Computed values

Within r2SCAN, ZnAg2Sr (R-3m) is found to have a density of states within about 0.4 eV of the Fermi level of 0.399 states/eV per atom.
Within vdW-DF3-opt2, B_Al (site 3 of 3) in Al3Ga4InN8 (Cm) (1 in 9) (remark: doubtful: it includes the strain energy of another functional's geometry) is found to have a substitution energy of 2.34 eV.
A (0001) slab of AlTaSi (about 11 Å thick, with Ga for the outermost Al) was studied in PBEsol (remark: doubtful: the average over energy may be far from the value at the Fermi level itself, and can even change the other way), where its density of states within about 0.2 eV of the Fermi level equals 0.492 states/eV per atom.
Within HSE06, In_Al (2-fold site) in Al5Fe (I4/mcm) (1 in 40) is found to have a density of states within about 0.4 eV of the Fermi level of 0.400 states/eV per atom.
Mn3Fe2Pd2Ni3 (P4mm) was studied in PBEsol, where its lattice constant a equals 2.696 Å and its lattice constant c equals 16.99 Å.
Within r2SCAN, Ga2Al22Hf9Sc3 (P1) (far pair) is found to have a density of states within about 0.4 eV of the Fermi level of 0.331 states/eV per atom.
A (100) slab of CuNiLaSi2 (about 8 Å thick (on the ordered crystal's own axes), with Ag for the outermost Cu) was studied in PBEsol, where its work function equals 4.07 eV.
C_N in ULi2N2 (P-3m1) (1 in 18) was studied in PBEsol+D4 (remark: doubtful: it includes the strain energy of another functional's geometry), where its substitution energy equals 2.47 eV.
Sc2Si3Ge3 (C2/m) was studied in WC (remark: doubtful: it includes the strain energy of another functional's geometry), where its formation energy equals -0.44 eV/atom.
Mg_Al (site 3 of 3) in Al3Ga5N6P2 (Cm) (1 in 6) was studied in r2SCAN+SOC (remark: doubtful: it includes the strain energy of another functional's geometry), where its substitution energy equals 1.03 eV.
Within r2SCAN, In2ScTe4 (Imma) is found to have a formation energy of -0.73 eV/atom.
Sn2In3Ni5(110) surface (Cmcm) (7.9 Å film) was studied in r2SCAN, where its surface energy equals 1.37 J/m2.